Computed values

alpha-quartz SiO₂ (space group P3₂21), complex formed by an Al-for-Si substitution and a F-for-O substitution, net charge 0 e / DFT (r2SCAN) (remark: such values missed their lab check) / O 1s binding-energy shift from the defect-free crystal in the initial-state approximation (average of 3 atoms 2.1 Å from the defect center) -0.92 eV / Si 2p binding energy shift relative to defect-free bulk in the initial-state approximation (single atom 2.5 Å from the defect centre) 1.07 eV / O 1s binding energy shift relative to defect-free bulk in the initial-state approximation (single atom 3.0 Å from the defect centre) 0.58 eV / O 1s binding energy shift relative to defect-free bulk in the initial-state approximation (single atom 3.3 Å from the defect centre) 0.59 eV / Si 2p binding energy shift relative to defect-free bulk in the initial-state approximation (single atom 3.3 Å from the defect centre) -0.45 eV / O 1s binding energy shift relative to defect-free bulk in the initial-state approximation (single atom 3.4 Å from the defect centre) 0.07 eV
ordered Hf₀.₅Zr₀.₅O₂ (space group Pc), Zn-for-Hf substitution, polar orthorhombic, layer-by-layer Hf/Zr ordering on (001), defect charge -2 / DFT (r2SCAN) (remark: such values missed their lab check) / O 1s binding energy shift relative to defect-free bulk in the initial-state approximation (single atom 3.2 Å from the defect centre) -0.25 eV / O 1s binding energy shift relative to defect-free bulk in the initial-state approximation (single atom 3.6 Å from the defect centre) -0.28 eV
α-Al₂O₃, complex formed by a C-for-Al substitution and a Mg-for-Al substitution, net charge 0 e / DFT (r2SCAN) (remark: such values missed their lab check) / initial-state ΔEB(O 1s), defective minus perfect crystal, for a single atom 2.8 Å from the defect centre (lower signed value of 2 site types there) -1.20 eV / O 1s BE(defective) − BE(pristine), initial state only, single atom, higher-valued of 2 kinds of site at 2.8 Å from the defect centre 0.28 eV / O 1s binding energy shift relative to defect-free bulk in the initial-state approximation (single atom 3.1 Å from the defect centre) -0.62 eV / O 1s binding energy shift relative to defect-free bulk in the initial-state approximation (single atom 3.3 Å from the defect centre) -0.50 eV / initial-state ΔEB(O 1s), defective minus perfect crystal, for a single atom 3.4 Å from the defect centre (lower signed value of 2 site types there) -1.17 eV / O 1s BE(defective) − BE(pristine), initial state only, single atom, higher-valued of 2 kinds of site at 3.4 Å from the defect centre 0.23 eV
β-Ga2O3 (space group C2/m), C on O's site next to interstitial H, charge -1, on the O site with 3 Ga at 1.84 to 1.94 Å / DFT (r2SCAN) (remark: such values missed their lab check) / O 1s binding-energy shift from the defect-free crystal in the initial-state approximation (average of 2 atoms 3.5 Å from the defect center) -0.41 eV
m-ZrO₂, Ti-for-Zr substitution, net charge 0 e / DFT (r2SCAN) (remark: such values missed their lab check) / O 1s binding energy shift relative to defect-free bulk in the initial-state approximation (single atom 4.4 Å from the defect centre) 0.09 eV / O 1s binding energy shift relative to defect-free bulk in the initial-state approximation (single atom 5.4 Å from the defect centre) -0.08 eV
monoclinic HfO2 (space group P21/c), interstitial Ta, charge +1 / DFT (r2SCAN) (remark: such values missed their lab check) / initial-state ΔEB(O 1s), defective minus perfect crystal, for a single atom 2.1 Å from the defect centre (lower signed value of 2 site types there) 0.57 eV / O 1s BE(defective) − BE(pristine), initial state only, single atom, higher-valued of 2 kinds of site at 2.1 Å from the defect centre 0.89 eV / initial-state O 1s core-level binding energy shift relative to pristine bulk for an atom 2.2 Å from the defect center (3rd highest value among 3 inequivalent site types at that distance) 0.35 eV / initial-state O 1s core-level shift (ΔBE) from pristine bulk for one atom in the shell 2.2 Å from the defect center, ranked 2nd of the shell's 3 site classes by decreasing value 0.69 eV / initial-state O 1s ΔBE referenced to the defect-free host (1 atom, distance to defect center 2.2 Å, algebraic maximum over 3 nonequivalent sites at that distance) 0.80 eV / O 1s binding energy shift relative to defect-free bulk in the initial-state approximation (single atom 2.3 Å from the defect centre) 0.69 eV
InGaZnO4 (space group P2/m), Ga on Zn's site next to interstitial O, Ga and Zn ordered in rows, charge -1, on the O site with 2 Ga at 1.89 to 1.90 Å and 2 Zn at 1.99 to 2.34 Å / DFT (r2SCAN) (remark: such values missed their lab check) / O 1s binding energy shift relative to defect-free bulk in the initial-state approximation (single atom 3.0 Å from the defect centre) -0.48 eV / O 1s binding energy shift relative to defect-free bulk in the initial-state approximation (single atom 3.2 Å from the defect centre) -0.26 eV / O 1s binding-energy shift from the defect-free crystal in the initial-state approximation (average of 2 atoms 3.6 Å from the defect center) -0.93 eV / O 1s binding energy shift relative to defect-free bulk in the initial-state approximation (single atom 3.7 Å from the defect centre) -0.31 eV / O 1s binding energy shift relative to defect-free bulk in the initial-state approximation (single atom 5.7 Å from the defect centre) -0.76 eV
bixbyite In2O3 (space group Ia-3), F on O's site next to a vacancy of O, charge +1 / DFT (r2SCAN) (remark: such values missed their lab check) / O 1s binding energy shift relative to defect-free bulk in the initial-state approximation (single atom 4.2 Å from the defect centre) 0.59 eV / O 1s binding energy shift relative to defect-free bulk in the initial-state approximation (single atom 4.4 Å from the defect centre) 0.53 eV